With HSE06, we obtain for BaCaAl4O8 (Pm) (-0.75% biaxial strain in the (100) plane) a lattice constant a of 5.648 Å, a lattice constant b of 3.800 Å, a lattice constant c of 7.396 Å, a density of 4.402 g/cm³, a mean distance to the nearest neighbour of 1.965 Å and a shortest distance from Ca to its first shell of neighbours of 2.475 Å.
Calculations on S3 Sb4 (R-3m, No. 166) (+2% biaxial strain in the (0001) plane) with r²SCAN+rVV10 yield a volume of 26.6 Å³ per atom.
Calculations on Mo2Co3Al (Cmmm) (on the lattice of Ti2Co3Al) with SOGGA yield a density of states within about 0.2 eV of the Fermi level of 1.129 states/eV per atom.
With WC, we obtain for ordered Nb0.75Ta0.25Co (P4/mmm, No. 123) (remark: doubtful) a spin polarisation near the Fermi level of 10.66 %.